Computed values

We ran HSE06 on a substitutional nitrogen impurity (N_O) in amorphous InGaZnO₄ prepared by melt quenching at 270 K/ps (remark: a learned potential made the glass; not checked against measurements, and a related check on crystals missed; a single hole may be bound too weakly) and found that its standard deviation over sites of the effective correlation energy U is 0.54 eV. When N on O's site in amorphous In-Ga-Zn oxide (In:Ga:Zn = 2:2:1) is calculated with HSE06 (relaxed in HSE06) (remark: a learned potential made the glass; not checked against measurements, and a related check on crystals missed), the standard deviation over sites of the effective correlation energy U is 0.60 eV.